Computed values

compound; symmetry; system; functional; remark; result
Cu; Fm-3m; interstitial O paired with Cl substituting for Cu, pair at 2.57 Å in a cell of 108 lattice sites, no bridging host atoms, 5 Cu in the first shell of O; PBEsol on rescaled r²SCAN geometries; not checked against measurements; pair binding energy (positive when binding is favorable) 0.473 eV
one Mo atom on free-standing monolayer 1H-MoS₂ with one S vacancy in the top face, under 6% biaxial tensile strain; -; -; HSE06+rVV10 on r²SCAN+rVV10 geometries; the same calculation in r2SCAN+rVV10 missed its lab check; "depth of the deepest binding site below the free-atom energy (positive if bound) 4.61 eV; transition-state energy for penetration relative to the free atom -3.73 eV; most favorable site energy, adatom on the perfect sheet as reference -2.23 eV; relative energy of the pass-through transition state (zero: adatom on pristine sheet) -1.35 eV"
AlRu; Pm-3m; O_i–O_i defect pair, CsCl-type, supercell with 108 lattice sites; DFT (r2SCAN); "not checked against measurements; the interaction reaches far, so further shells and periodic images may matter"; binding energy E_b in the most energetically favorable arrangement identified (positive values indicate attraction) -0.221 eV
one W adatom on free-standing graphene with an alternating N,O rim-substituted divacancy (4 substituted sites); -; -; rev-vdW-DF2 on r²SCAN+rVV10 geometries; "the same calculation in r2SCAN+rVV10 missed its lab check; a lower state that displaces an atom of the sheet isn't counted"; "depth of the deepest binding site below the free-atom energy (positive if bound) 6.05 eV; most favorable site energy, adatom on the perfect sheet as reference -5.37 eV"
Al₂Cu; I4/mcm; C_i–C_i defect pair, θ-phase supercell with 96 sites, d(C–C) = 5.16 Å, no host neighbors in common, C–Al CN = 4 for each C; DFT (r2SCAN); "not checked against measurements; may not be converged with the k-mesh"; pair binding energy (positive when binding is favorable) -0.017 eV
free-standing monolayer h-BN with a four-atom hole (one N and its three neighbours) whose 6 rim atoms are O-substituted, plus one adsorbed Cs atom; -; -; RPBE on r²SCAN+rVV10 geometries; the same calculation in r2SCAN+rVV10 missed its lab check; "depth of the deepest binding site below the free-atom energy (positive if bound) 0.26 eV; transition-state energy for penetration relative to the free atom 1.80 eV; most favorable site energy, adatom on the perfect sheet as reference -0.35 eV; relative energy of the pass-through transition state (zero: adatom on pristine sheet) 1.70 eV"
one Ru atom on free-standing pristine monolayer 1H-MoS₂, at 6% biaxial tension; -; -; RPBE on r²SCAN+rVV10 geometries; the same calculation in r2SCAN+rVV10 missed its lab check; depth of the deepest binding site below the free-atom energy (positive if bound) 3.27 eV
single W adatom on free-standing monolayer h-BN containing a B monovacancy with its 3 edge atoms substituted by O; -; -; r²SCAN+rVV10; "this method missed its lab check; a lower state that displaces an atom of the sheet isn't counted"; "depth of the deepest binding site below the free-atom energy (positive if bound) 0.36 eV; relative energy of the deepest site (zero: W atom in its bulk) 8.00 eV; most favorable site energy, adatom on the perfect sheet as reference -0.02 eV"
isolated Co atom on substrate-free 1T-TiS₂ single layer with a cross-layer S vacancy pair on nearest-neighbour top and bottom sites; -; -; rev-vdW-DF2 on r²SCAN+rVV10 geometries; "the same calculation in r2SCAN+rVV10 missed its lab check; includes a lasting relaxation of the sheet; the empty opening is metastable"; "depth of the deepest binding site below the free-atom energy (positive if bound) 4.80 eV; transition-state energy for penetration relative to the free atom -3.16 eV; most favorable site energy, adatom on the perfect sheet as reference -0.34 eV; relative energy of the pass-through transition state (zero: adatom on pristine sheet) 1.30 eV"
Al; Fm-3m; interstitial O paired with Cu substituting for Al, 4.43 Å pair in a 108-site cell, 1 host atom common to both first shells, O–Al coordination number 4; DFT (r2SCAN); "not checked against measurements; may not be converged with the k-mesh"; pair binding energy (positive when binding is favorable) 0.013 eV
lone nickel atom on a free-standing one-layer 1T-HfS₂ membrane with one missing S atom in the top face; -; -; RPBE on r²SCAN+rVV10 geometries; the same calculation in r2SCAN+rVV10 missed its lab check; "depth of the deepest binding site below the free-atom energy (positive if bound) 3.96 eV; transition-state energy for penetration relative to the free atom -2.13 eV; most favorable site energy, adatom on the perfect sheet as reference -0.30 eV; relative energy of the pass-through transition state (zero: adatom on pristine sheet) 1.53 eV"
Ir; Fm-3m; C_i–C_i defect pair, 108-site cell, d(C–C) = 4.11 Å, 1 host neighbor in common, CN(C–Ir) = 6 for each; RPBE on rescaled r²SCAN geometries; not checked against measurements; pair binding energy (positive when binding is favorable) -0.436 eV
one Li atom on a free-standing 1H-MoS₂ monolayer with a top-bottom S vacancy pair at the closest possible separation; -; -; r²SCAN+rVV10; this method missed its lab check; "depth of the deepest binding site below the free-atom energy (positive if bound) 2.67 eV; relative energy of the deepest site (zero: Li atom in its bulk) -1.05 eV; most favorable site energy, adatom on the perfect sheet as reference -0.77 eV"
Pt adatom on free-standing single-layer 1H-MoS₂ containing three empty S columns about one ring; -; -; r²SCAN+rVV10; this method missed its lab check; "depth of the deepest binding site below the free-atom energy (positive if bound) 6.40 eV; transition-state energy for penetration relative to the free atom -5.60 eV; relative energy of the deepest site (zero: Pt atom in its bulk) -0.29 eV; energy relative to bulk Pt at the transition state for passing through 0.51 eV; most favorable site energy, adatom on the perfect sheet as reference -3.28 eV; relative energy of the pass-through transition state (zero: adatom on pristine sheet) -2.49 eV"
lone tungsten atom on a free-standing one-layer 1T-PtS₂ membrane with one missing S atom in the top face; -; -; HSE06+rVV10 on r²SCAN+rVV10 geometries; "the same calculation in r2SCAN+rVV10 missed its lab check; a lower state that displaces an atom of the sheet isn't counted"; depth of the deepest binding site below the free-atom energy (positive if bound) 5.80 eV
one S atom on free-standing monolayer h-BN with a divacancy; -; -; RPBE-D3(0) on r²SCAN+rVV10 geometries; barely checked against measurements; "E(host) + E(free atom) − E(host + atom) at the lowest-energy site 5.89 eV; energy relative to an adatom on the pristine sheet (at its deepest site) -5.17 eV"
Cd atom adsorbed on divacancy-defective free-standing graphene; -; -; rev-vdW-DF2 on r²SCAN+rVV10 geometries; the same calculation in r2SCAN+rVV10 missed its lab check; "depth of the deepest binding site below the free-atom energy (positive if bound) 0.49 eV; transition-state energy for penetration relative to the free atom 1.19 eV; most favorable site energy, adatom on the perfect sheet as reference -0.35 eV; relative energy of the pass-through transition state (zero: adatom on pristine sheet) 1.33 eV"
one Ti atom on free-standing pristine monolayer InSe; -; -; r²SCAN+rVV10; "this method missed its lab check; a lower state that displaces an atom of the sheet isn't counted"; "depth of the deepest binding site below the free-atom energy (positive if bound) 2.59 eV; relative energy of the deepest site (zero: Ti atom in its bulk) 2.29 eV"
one Mg atom on free-standing graphene with a 21.8° tilt boundary of pentagons and heptagons; -; -; RPBE on r²SCAN+rVV10 geometries; the same calculation in r2SCAN+rVV10 missed its lab check; "depth of the deepest binding site below the free-atom energy (positive if bound) -0.57 eV; transition-state energy for penetration relative to the free atom 6.42 eV; most favorable site energy, adatom on the perfect sheet as reference 0.52 eV; relative energy of the pass-through transition state (zero: adatom on pristine sheet) 6.36 eV"
lone niobium atom on a free-standing one-layer 1T-PtS₂ membrane with one missing S atom in the top face; -; -; rev-vdW-DF2 on r²SCAN+rVV10 geometries; "the same calculation in r2SCAN+rVV10 missed its lab check; a lower state that displaces an atom of the sheet isn't counted"; depth of the deepest binding site below the free-atom energy (positive if bound) 7.01 eV
Ni adatom on free-standing single-layer 1H-MoS₂ with a 21.8° tilt boundary of 5- and 7-fold rings containing S-S bonds; -; -; rev-vdW-DF2 on r²SCAN+rVV10 geometries; the same calculation in r2SCAN+rVV10 missed its lab check; "depth of the deepest binding site below the free-atom energy (positive if bound) 5.71 eV; transition-state energy for penetration relative to the free atom -4.45 eV; most favorable site energy, adatom on the perfect sheet as reference -2.29 eV; relative energy of the pass-through transition state (zero: adatom on pristine sheet) -1.02 eV"
one Ru atom on a free-standing trigonal-prismatic (1H) WSe₂ monolayer missing two adjacent Se atoms from its upper face; -; -; RPBE on r²SCAN+rVV10 geometries; the same calculation in r2SCAN+rVV10 missed its lab check; "depth of the deepest binding site below the free-atom energy (positive if bound) 4.41 eV; transition-state energy for penetration relative to the free atom -0.85 eV; most favorable site energy, adatom on the perfect sheet as reference -2.81 eV; relative energy of the pass-through transition state (zero: adatom on pristine sheet) 0.75 eV"
isolated In atom on substrate-free 1T-HfS₂ single layer with a cross-layer S vacancy pair on nearest-neighbour top and bottom sites; -; -; rev-vdW-DF2 on r²SCAN+rVV10 geometries; the same calculation in r2SCAN+rVV10 missed its lab check; "depth of the deepest binding site below the free-atom energy (positive if bound) 2.36 eV; transition-state energy for penetration relative to the free atom -0.61 eV; most favorable site energy, adatom on the perfect sheet as reference -0.08 eV; relative energy of the pass-through transition state (zero: adatom on pristine sheet) 1.67 eV"
one Nb atom on a free-standing graphene membrane with an O-substituted one-ring nanopore (6 C atoms missing, 6 rim atoms replaced by O); -; -; r²SCAN+rVV10; this method missed its lab check; "depth of the deepest binding site below the free-atom energy (positive if bound) 1.66 eV; relative energy of the deepest site (zero: Nb atom in its bulk) 5.10 eV; most favorable site energy, adatom on the perfect sheet as reference -0.42 eV"